Simulation summary

r2SCAN meta-GGA gives Sc5Ru4Rh (space group P4/mmm) an atomic volume of 16.3 Å³ per atom.
r2SCAN meta-GGA gives Sr2ZrNbO6 (space group P4/mmm) a shortest Nb–O bond length of 2.01 Å, a shortest Zr–O bond length of 2.05 Å and a shortest Sr–O bond length of 2.88 Å.
r²SCAN+rVV10 predicts that Ba3TeS2 (space group P-3m1) has an incompressibility of 41 GPa.
r2SCAN meta-GGA gives V9Ga2Sn (space group Pmmm) a formation energy of -0.19 eV atom⁻¹.
r2SCAN meta-GGA gives TaV (space group Cmcm) a shortest V–V distance of 2.54 Å, a shortest Ta–V bond length of 2.55 Å and a shortest Ta–Ta distance of 2.95 Å.
r²SCAN+rVV10 predicts that LaYSe2 (space group R3m) has a CIELAB lightness of 60, an a* coordinate in CIELAB color space of 13, a b* value of 16 and a CIELAB chroma of 21.
r2SCAN meta-GGA gives Ni5Al (space group Cmmm) a stiffness coefficient c44 of 146 GPa, a stiffness coefficient c55 of 147 GPa and a stiffness coefficient c66 of 142 GPa.
r2SCAN meta-GGA gives HfZrN2 (space group R-3m) a CIELAB lightness of 96, an a* coordinate in CIELAB color space of -2, a b* value of 8 and a CIELAB chroma of 8.